Crystal, Case, Method, Remark, "log10(θ) at adsorption-desorption equilibrium for the intact molecule, 250 °C, reactions ignored"
aminated m-HfO₂(001) (3.8 μ-NH₂ and 3.8 μ-OH per nm²), "MoO2Cl2 adsorbed, surface cell area 1.06 nm², p = 10 Pa", transition-state theory on r2SCAN+rVV10, not checked against measurements; the slab has a lower form, 0.0
TiN(100) (clean surface), "dicarbonyl(cyclopentadienyl)(ethyl)ruthenium adsorbed on a full inhibitor layer of bis(dimethylamino)dimethylsilane (bound by SiMe2(NMe2)2 → SiC4H12N* + C2H6N*; 1.1 per nm²), less one molecule per cell,, surface cell area 1.78 nm², p = 10 Pa", transition-state theory on optB88-vdW//r2SCAN+rVV10, not checked against measurements; with estimated vibrations, -4.1
clean Cu(111), "bis(ethylbenzene)molybdenum adsorbed, surface cell area 1.48 nm², p = 10 Pa", transition-state theory on r2SCAN+rVV10, a structure isn't fully relaxed; crowded by its periodic images; the adsorbed molecule is an ion, 0.0
bare W(110), "tetrakis(dimethylamido)hafnium adsorbed on a full inhibitor layer of CF3C2H4SH (bound by CF3C2H4SH → C3H4SF3* + ½ H2; 6.1 per nm²), 1.48 nm² cell, gas at 10 Pa", transition-state theory on r2SCAN+rVV10, not checked against measurements; with estimated vibrations, -10.3
a-SiO₂ with a surface OH coverage of 4.1 per nm², "(cyclopentadienyl)tris(dimethylamido)zirconium adsorbed on a full inhibitor layer of (dimethylamino)trimethylsilane (bound by SiMe3(NMe2) + H* → SiC3H9* + C2H7N; 2.8 per nm²), less one molecule per cell,, surface cell area 1.45 nm², p = 10 Pa", transition-state theory on rev-vdW-DF2//r2SCAN+rVV10, not checked against measurements; one patch of a glass that a learned potential made; the slab has a lower form; with estimated vibrations, -9.3